Computed values

When HgCdMg2Te2Se2 (P1, No. 1) is calculated with r2SCAN meta-GGA, the hole effective mass mh* harmonically averaged over directions is 0.337 m₀, the Hill shear modulus is 14.86 GPa, the Hill-averaged Young's modulus is 40.05 GPa, the ΔH_mix relative to Mg2CdHgTe4 (I-4) and Mg2CdHgSe4 (I-4) is 7.303 meV atom⁻¹, the Poisson's ratio νH in the Hill approximation is 0.348 and the longitudinal sound velocity vl (polycrystalline) is 3.499 km/s.

We ran r²SCAN+rVV10 on P_Si[0] in CdSiP2 (cadmium silicon diphosphide) (I-42d, No. 122) (supercell of 40 atoms) and found that its net spin magnetisation per cell is 0.926 μB and its largest local spin magnetic moment μ_spin is 0.108 μB.

We ran DFT (PBEsol) on CrBa3N3 (P63/m, No. 176) and found that its DOS within ~0.4 eV of EF is 0.259 states/eV per atom.

We ran HSE06 hybrid DFT on a (10-10) slab of ScCaSe2 (R-3m, No. 166) (t_film = 5.7 Å) and found that its DOS within ~0.2 eV of EF is 0.602 states/eV per atom.

When ZnCaAsH (R-3m, No. 166) is calculated with r2SCAN meta-GGA, the lattice parameter a is 4.117 Å and the length of lattice vector c is 29.07 Å.

We ran PBEsol+D4+SOC on the (100) surface of CsSrCl3 (P4/mbm) (15.5 Å film) and found that its specific surface energy is 0.29 J m-2.

We ran DFT (PBEsol) on a (0 1 0) slab of TlCNS (Pbcm, No. 57) (t_film = 16.7 Å) and found that its computed Eg (direct) is 2.033 eV.

When a two-dimensional crystal of Ga2SeS (R3m, No. 160) (1-layer) is calculated with HSE06@PBE (remark: doubtful), the valence band maximum below the vacuum level is 6.62 eV.

We ran mBEEF on Ta_Ir[0] in IrTaHf2 (P4/mmm, No. 123) (supercell of 32 atoms) and found that its DOS within ~0.4 eV of EF is 0.924 states/eV per atom.

We ran r2SCAN meta-GGA on Pb_P in FePSe (P21/c, No. 14) (1 in every 12 substituted) and found that its ΔE_sub is 2.53 eV.

When Pb_Al in AlCuAgSc (F-43m, No. 216) (1 in every 8 substituted) is calculated with DFT (PBEsol), the DOS within ~0.4 eV of EF is 0.367 states/eV per atom.

When a (1 1 0) slab of MgHN (Ama2, No. 40) (t_film = 8.8 Å) is calculated with HSE06 hybrid DFT, the valence band maximum below the vacuum level is 5.29 eV.

We ran PET-OMAD-S (machine-learned potential) on a (1 0 1) slab of W5Ta4 (I4/mmm, No. 139) (t_film = 6.1 Å) and found that its specific surface energy is 3.48 J m-2.

We ran DFT (PBEsol) on a (1 1 0) slab of InZnPd2 (Fm-3m, No. 225) (t_film = 6.7 Å) and found that its DOS within ~0.2 eV of EF is 0.400 states/eV per atom.

We ran GW (G0W0 from r²SCAN) on GeSi6 (R-3m, No. 166) and found that its computed largest energy gap near the Fermi level is 0.963 eV and its computed HOMO-LUMO gap is 0.963 eV.

We ran DFT (PBEsol) on Cr substituting for Al in Al6Ge5 (R-3c) (1 in 24) and found that its ΔE_sub is 1.50 eV.